| Compound | Space group | System | observed | Theory | Remark | E_form [eV/atom] |
|---|---|---|---|---|---|---|
| TiNbGe4 | Amm2 | - | - | PET-OMAD-S (machine-learned potential) | - | -0.41 |
| iron(II) sulfide | Pnma | - | FeS (troilite, P-62c): formation enthalpy -100 kJ/mol (298.15 K) | r2SCAN | doubtful: it includes the strain energy of another functional's geometry | -0.14 |
| lithium thiogallate | P3m1 | - | - | PBE | - | -0.91 |
| RuNiSi4 | R-3m | - | - | PBEsol | - | -0.41 |
| ScPb2BiS6 | Fm-3m | - | - | PBEsol | - | -0.33 |
| Gd2Pd2Bi | P4/mbm | - | - | PBE+U | - | -0.84 |
| WReS3Te | P3m1 | - | - | PBE+D3(BJ) | - | -0.42 |
| Fe3AlB | Pm-3m | - | - | PET-OMat-S (machine-learned potential) | - | -0.15 |
| K3PBr6 | Fm-3m | - | - | PBE | - | -1.19 |
| InAsSTe2 | - | two-dimensional crystal | - | PW91 | doubtful: it includes the strain energy of another functional's geometry | -0.06 |
| Li3AsO4 | Pmn21 | - | formation enthalpy -1623.4 kJ/mol (orthorhombic, 298 K) | LDA | doubtful: it includes the strain energy of another functional's geometry | -2.13 |
| Zr2CrN | P63/mmc | - | - | PBEsol | - | -0.68 |
| La2CuIn | P4/mmm | - | - | PBE | - | -0.32 |
| La2GaInO6 | P4/mmm | - | - | LDA | - | -2.80 |
| ZrTiS4 | R-3m | - | - | PET-OMat-S (machine-learned potential) | - | -1.09 |
| AgNiSn | I4/mmm | - | - | PBEsol | - | -0.05 |
| CaCoCrO4 | Pnma | - | - | PBE+U | - | -2.29 |
| InB3N2P2 | P-6m2 | - | - | rev-vdW-DF2 | - | 0.54 |
| anatase-type ZrO2 | I41/amd | - | ZrO2 (α, monoclinic, P21/c): formation enthalpy -263.04 kcal/mol (single crystal, 298.15 K) | r2SCAN | doubtful: it includes the strain energy of another functional's geometry | -3.75 |
| ZnGeO2 | Cm | - | - | LDA | doubtful: it includes the strain energy of another functional's geometry | -1.35 |
| Ba2FeAl6O12 | R-3 | - | - | PBE+U | - | -2.91 |
| LuYZrTa | Pmm2 | - | - | optB88-vdW | - | 0.20 |
| Zr6AlSiC4 | P-6m2 | - | - | PBE | - | -0.85 |
| Nd3Fe6Rh3Si5 | P-62m | - | - | PBE | - | -0.34 |
| GaAlBN3 | P3m1 | - | - | PBEsol | - | -0.80 |
| CaCu5-type LaCu5 | - | - | formation enthalpy -75.7 kJ/mol (298 K) | MACE-MPA-0 (machine-learned potential) | - | -0.16 |
| FeCo3S8 | R-3 | - | - | PET-OMat-S (machine-learned potential) | - | -0.40 |
| TiTa5Ru6 | P2/m | - | - | PBE | - | -0.42 |
| Ti2SeS | Imm2 | - | - | PET-MAD-S 1.6 (machine-learned potential) | - | -1.47 |
| WMoS3Se | P3m1 | - | - | r2SCAN | doubtful: it includes the strain energy of another functional's geometry | -0.85 |
| CsGeI2Br | C2 | - | - | PET-OMat-S (machine-learned potential) | - | -1.00 |
| Ga4P3As | Cm | - | - | PBE | - | -0.39 |